DFT results

[optB88-vdW] WMoN2 (space group P3m1): density of states within about 0.4 eV of the Fermi energy = 0.394 states/eV per atom
[DFT (LDA)] In3GaSe3S (space group P3m1), Hg substituting for In (site 2 of 3), 1 in 12 (remark: doubtful: it includes the strain energy of another functional's geometry): substitutional energy = 1.1 eV
[DFT (LDA)] Pt2GeSi (space group Pmn21), (100) surface, 7.2 Å film: surface energy γ = 1.6 J m-2
[PBEsol+D3(BJ)] Sr2F3Cl (space group R3m): Voigt–Reuss–Hill shear modulus = 19.70 GPa, Young's modulus (Voigt–Reuss–Hill average) = 52.19 GPa, elastic stiffness c11 = 88.04 GPa, elastic stiffness c12 = 35.36 GPa, elastic stiffness c13 = 31.31 GPa
[DFT-r2SCAN] (100) LiFeP surface (space group P4/nmm), slab thickness = 9.1 Å (remark: doubtful): electron work function = 4.3 eV
[r2SCAN+D3(BJ)-ATM] Cd5MgS5Se (space group P31m), (10-10) surface, 18.6 Å film: ionization potential (IP) = 6.3 eV
[BLYP] Ga2Al2N2AsP (space group Pm) (remark: doubtful: it includes the strain energy of another functional's geometry): formation energy referenced to the R3m phases of GaAlNP and GaAlNAs = 5.037 meV atom⁻¹
[DFT-PBEsol] (11-20) LaYAl6 surface (space group P-6m2), slab thickness = 6.4 Å: density of states within about 0.2 eV of the Fermi energy = 0.751 states/eV per atom
[PBE+D3(BJ)] Hg3SSeTe (space group P3m1), (11-20) surface, 8.9 Å film: electron affinity χ = 4.6 eV
[DFT-PBE] HgTeWO6 (space group P-42_1m): incompressibility = 41 GPa
[DFT-PBE] ZrSiO4, (001)-oriented film, film thickness ~13 Å: ionization potential (IP) = 7.5 eV
[DFT-PBEsol] (0001) hexagonal Na3Bi surface (space group P6_3/mmc), slab thickness = 11.2 Å: electron work function = 3.7 eV
[PET-OMAD-S (machine-learned potential)] PbSnSTe (space group P4/mmm): average volume per atom = 29 Å3/atom
[PW91] Pb5S4Te (space group C2/m), (110) surface, 8.2 Å film (remark: doubtful: it includes the strain energy of another functional's geometry): surface energy γ = 0.3 J m-2
[DFT-r2SCAN] ZnCo2S4 (space group Fd-3m), neutral Zn vacancy, 28-atom cell: calculated largest Eg near the Fermi energy = 0.792 eV, calculated energy separation between the highest filled and lowest empty states = 0.000 eV
[revPBE] (100) WGeSi surface (space group C2/m), slab thickness = 4.1 Å: calculated band gap = 0.0 eV
[DFT-PBEsol] (10-10) Ti2NCl surface (space group P-3m1), slab thickness = 5.3 Å: electron affinity χ = 3.4 eV
[PBE+D3(BJ)] ZrTiS2Se2 (space group P-3m1): incompressibility = 39 GPa
[DFT-PBE] AgAl3 (space group Cmmm), neutral point defect Al_Ag, 32-site supercell: density of states within about 0.4 eV of the Fermi energy = 0.359 states/eV per atom
[DFT-PBEsol] SnGe2Si (space group I212121): calculated density = 4.905 g/cm³, mean nearest-neighbour (NN) spacing = 2.474 angstrom, a-axis lattice constant = 5.835 angstrom, b = 5.838 angstrom, c-axis length = 11.61 angstrom, Ge–neighbour distance averaged over the 4 closest atoms = 2.491 angstrom
[DFT-PBEsol] Ge7C (space group P3m1), neutral C interstitial, 32-atom cell, C-rich: defect formation energy = 1.1 eV
[PBE+D3(BJ)] YBi2SbS6 (space group Cm): formation energy per atom = -0.9 eV/atom
[DFT-HSE06] GaAl2P2As (space group P3m1), point defect Pb_Al (next to 3 As and 1 P), 1 out of 8 (remark: doubtful): net spin magnetisation per cell = 0.500 μ_B, largest atomic spin magnetic moment = 0.013 μ_B
[DFT-PBE] Ga4AsSb3 (space group P3m1): density of states within about 0.4 eV of the Fermi energy = 0.056 states/eV per atom